Task: estimate the Boltzmann equation in PET-MAD, on a structure that the potential relaxed and DFT didn't, with Be's mass set to 27 result for BeAs2 [C2/c] (temperature: 300, mass of: Be, mass: 27.0).
Answer: mean phonon thermal conductivity at 300 K from ML-potential Boltzmann transport with mass substitution on one element 28.61 W/(m K), largest principal value of the MLIP-BTE lattice thermal conductivity tensor at 300 K after mass substitution on one element 30.86 W/(m K), lattice thermal conductivity along the least conductive direction at 300 K (BTE, machine-learned potential, atomic mass of one element changed) 24.54 W/(m K), κL,max/κL,min at 300 K with the mass of one element altered (MLIP, BTE) 1.26, average κL at 300 K without isotope scattering (MLIP, BTE, one element's mass altered) 28.61 W/(m K) and average phonon linewidth-to-frequency ratio at 300 K from the Boltzmann transport equation using a machine-learned potential with the mass of one element altered 0.37 %

Task: estimate the r2SCAN meta-GGA result for tetragonal TiPbO3.
Answer: calculated minimum vertical gap between the valence and conduction bands 3.15 eV

Q: What does r²SCAN with the gap of HSE06, with independent particles give for LiZnTiVN4 [Pc]?
A: The imaginary part of the film's refractive index at 248 nm is 1.49 and the 248 nm refractive index (RI) of the film is 2.75.

Task: estimate the r2SCAN meta-GGA result for RhSn3 [Cmce].
Answer: ΔEf -0.27 eV/atom

Q: What does r2SCAN meta-GGA give for Ga2Zn2O5 [R3m, no. 160]?
A: The density is 5.94 g/cm^3, the decomposition energy (negative if stable) is 89 meV/atom and the cohesive energy of the solid is 4.38 eV/atom.

Q: What does phonons alone in r²SCAN, at 300 K give for Sc3B4S [R-3m, no. 166] (spin-orbit: if heavy)?
A: The resistivity due to electron-phonon scattering at 300 K is 19.79 μΩ cm and the electronic mean free path ℓ at T = 300 K from r²SCAN, with any spin–orbit coupling correction included is 8.4 nm.

Task: estimate the DFT (PBEsol) result for the GaSc2GeO2(103) surface [P-4m2, no. 115].
Answer: surface energy γ 1.15 J m-2

Q: What does r2SCAN meta-GGA give for Ti15ZnMg4N20 [P4/m, no. 83]?
A: The ΔEf is -1.70 eV/atom.

Task: estimate the r2SCAN meta-GGA result for CuBe2GaTe4 [I-42m].
Answer: bulk modulus K 57 GPa

Q: What does r2SCAN meta-GGA give for RbSb2O8P [C2/c, no. 15]?
A: The magnetic moment per atom is 0.00 μ_B/atom.

Q: What does r2SCAN meta-GGA give for CuZnAuI4 [I-4]?
A: The electronic contribution to the dielectric constant from r2SCAN is 5.52.

Q: What does PBEsol, with HSE06's band energies give for ZnCdSeS [R3m, no. 160]?
A: The electron mobility weighted by the density-of-states effective mass to the power 3/2 is 36 cm² V⁻¹ s⁻¹ and the c-axis electron mobility (tetragonal, trigonal or hexagonal) is 590 cm² V⁻¹ s⁻¹.